Computed values

trigonal ZrPd₂O₆ in P3̄1m, #162, ε_[11̄00] = -0.5%, uniaxial
functional: GGA-PBEsol
remark: doubtful
ε_∞ (isotropic average): 10.06
n_avg (long-wavelength limit, mean over directions): 3.172

rhombohedral ordered AlP₀.₄As₀.₂Sb₀.₄ in R3m, #160
functional: HSE
volume: 24.3 Å³/atom

tetragonal ordered BeSe₀.₄Te₀.₆ in I4̄m2, #119
functional: HSE
Debye temperature derived from elastic moduli: 381.8 K

tetragonal Zr₂AuCu in P4/mmm, #123
functional: AM05
ΔH_f: -0.30 eV per atom

Ca3GaO in Pm-3m, +1.6% biaxial strain in the (001) plane
functional: DFT-LDA
remark: doubtful: the k-mesh, or the interpolation on it, may be too coarse
volume: 20.6 Å³/atom

orthorhombic Sn₄PbS₂Se₃ in Imm2, #44
functional: r²SCAN
remark: without LO-TO splitting
highest phonon wavenumber at q = 0 (without LO–TO splitting): 207 1/cm

tetragonal NaAgS in P4/nmm, #129
functional: r²SCAN
electron effective mass m*: 0.18 m0

Zr3SSe5 in P3m1, +1% biaxial strain in the (0001) plane
functional: HSE06+D3(BJ)
lowest zone-center optical phonon frequency (negative if imaginary): 27.82 1/cm

RbAcTe2 in P63/mmc
functional: GGA-PBEsol
remark: without LO-TO splitting
highest phonon wavenumber at q = 0 (without LO–TO splitting): 134 1/cm

monoclinic SrCaMgSe₃ in C2/c, #15
functional: DFT-LDA
hole effective mass (harmonic mean over directions): 0.392 m0

Mo3S5Se in R3
functional: GFN1-xTB (tight binding)
remark: doubtful: it relaxed to a cell whose proportions differ from the given one's by over 8%
volume: 19.0 Å³/atom

rhombohedral RbSrCaO₆I in R3, #146, at p = 5 GPa
functional: r²SCAN
volume: 15.1 Å³/atom

C11b Cr2Al in I4/mmm, +2% uniaxial strain along [100]
functional: GGA-PBEsol
volume: 12.3 Å³/atom

rhombohedral ordered In₀.₄Al₀.₆P₀.₆As₀.₄ in R3m, #160
functional: GGA-PBEsol
compression modulus: 72 GPa

monoclinic Na₂HOBr in P2₁/m, #11
functional: r2SCAN+D4
electron effective mass m*: 0.38 m0

rhombohedral MgZn₂Al₂O₆ in R3m, #160
functional: GGA-PBEsol
volume: 10.5 Å³/atom